DFT results

[HSE] tetragonal ZnSc2Nb3 (space group P4/mmm, No. 123), keeping the Zr3Sc2Zn lattice: density of states within about 0.2 eV of the Fermi level = 0.670 states/eV per atom